Simulation summary

CaAgP (P63/mmc), (11-20) surface | r2SCAN | surface energy: 0.84 J/m2
(10-1)-oriented BiAsTe3 surface (P2_1/m) | r2SCAN+rVV10 | surface energy: 0.21 J/m2